monoclinic Fe3Al2B2 (P2/m) by DFT-r2SCAN -> mean atomic volume 9.9 Å³/atom
hexagonal UPdGa (P-62m) by DFT-r2SCAN -> mean atomic volume 19.9 Å³/atom
monoclinic AmVSi2O7 (C2) by r²SCAN+U -> mean atomic volume 12.0 Å³/atom
orthorhombic Pd8Al2Ge (Immm) by DFT-r2SCAN -> mean atomic volume 14.9 Å³/atom
Li3Co3CrO8 (C2/m) by r²SCAN+U -> mean atomic volume 8.7 Å³/atom
C21H14N2O3 (P-1) by r²SCAN+rVV10 -> mean atomic volume 9.4 Å³/atom
orthorhombic BaLaSi2 (Amm2) by DFT-r2SCAN -> mean atomic volume 28.7 Å³/atom
cubic YAgZn2 (Fm-3m) by DFT-r2SCAN -> mean atomic volume 18.3 Å³/atom
cubic SrY6Te8 (Fm-3m) by r²SCAN+rVV10 -> mean atomic volume 31.0 Å³/atom
monoclinic Pd6As2Se (C2/m) by DFT-r2SCAN -> mean atomic volume 16.3 Å³/atom
RbBa2BiO (P4/mmm) by r²SCAN+rVV10 -> mean atomic volume 32.1 Å³/atom
cubic NbPtGa (F-43m) by DFT-r2SCAN -> mean atomic volume 18.2 Å³/atom
Ca3Th2PuAs6 (C2/m) by r²SCAN+rVV10 -> mean atomic volume 26.8 Å³/atom
tetragonal Zn12Bi (I4/mmm) by DFT-r2SCAN -> mean atomic volume 15.8 Å³/atom
CsCrP2Se4S3 (C2) by r²SCAN+rVV10 -> mean atomic volume 26.6 Å³/atom
tetragonal ThAu2Ge2 (I4/mmm) by DFT-r2SCAN -> mean atomic volume 20.4 Å³/atom